Calculations on a zero-bias MIM junction of FE Hf0.5Zr0.5O2(001) (Pca2_1) with W(110) on both sides (8 cation planes thick, ordered alloy, bcc W strained to fit the film, abrupt single-domain model, polarization counted from cubic fluorite, with Ti in place of all the outermost cations at its top interface, polarized toward the top interface, planes counted from the interface that the polarization points away from) with r2SCAN+rVV10 (remark: not checked against measurements) yield an average cation Bader charge in cation layer 7 of 2.66 e and an average cation Bader charge in cation layer 8 of 1.94 e.
With r2SCAN+rVV10, we obtain for a zero-bias MIM junction of FE Hf0.5Zr0.5O2(001) (Pca2_1) with Mo(110) on both sides (8 cation planes thick, ordered alloy, bcc Mo strained to fit the film, abrupt single-domain model, polarization counted from cubic fluorite, polarized from bottom to top, with one O moved from the film's outermost layer into the electrode at the bottom interface, one per 79 Å², neutral cell, planes counted from the interface that the polarization points away from) (remark: not checked against measurements; the moved atom left the layer that it was put in) an average cation Bader charge in cation layer 7 of 2.66 e and an average cation Bader charge in cation layer 8 of 2.27 e.